Ag$_3$TeSe [R$\bar{3}$m] / r²SCAN+rVV10 / volume 27.2 Å³/atom
CaLa2S2F4 [I4/mmm] / r²SCAN / electron density of states mass 0.73 m_e / effective density of conduction states at 300 K 1.6e+19 per cm³ / distance to the next conduction band 0.61 eV / hole mass 0.83 m_e / hole density of states mass 3.5 m_e / effective density of valence states at 300 K 1.7e+20 per cm³
YPd$_7$As$_2$ [I4/mmm] / r²SCAN / states at the Fermi level 0.46 per eV per atom
Na$_4$MnSn$_3$S$_8$ [R$\bar{3}$m] / r²SCAN / sizes of spin moments (with spin-orbit coupling, Mn) 4.37 μB
Pd$_6$CuSn$_2$ [P4$_2$/mnm] / r²SCAN / bulk modulus 164 GPa
Zr$_3$CSb [Cmcm] / r²SCAN / wavelength (dip in reflectance) 390 nm / reflectance (dip in reflectance) 39 %
Y$_5$C$_2$I$_9$ [P2$_1$/c] / r²SCAN+rVV10 / mean Bader charge (Y) 1.86 e / mean Bader charge (C) -1.54 e / mean Bader charge (I) -0.69 e
PrFeSb$_3$ [Pbcm] / r²SCAN / formation energy -0.53 eV/atom
MgNi$_3$ [R$\bar{3}$m] / r²SCAN / states at the Fermi level per eV per atom of its element (Ni 3d) 0.84
BaSr$_2$Pt$_2$ [P4/mbm] / r²SCAN / mean Bader basin volume (Ba) 34.4 Å³ / mean Bader basin volume (Sr) 21.1 Å³ / mean Bader basin volume (Pt) 36.8 Å³
Mo$_8$Fe [I4/mmm] / r²SCAN / mean Bader charge (Mo) 0.01 e / mean Bader charge (Fe) -0.07 e
Rb3Tl2InI6 [C2/m] / r²SCAN+rVV10 / electrons per atom (filled shells, Rb 4p) 6.0 / band centre from the valence band top (filled shells, Rb 4p) -10.38 eV / electrons per atom (filled shells, Tl 6s) 2.0 / band centre from the valence band top (filled shells, Tl 6s) -4.10 eV / electrons per atom (filled shells, Tl 6p) 0.9 / electrons per atom (filled shells, In 5s) 2.0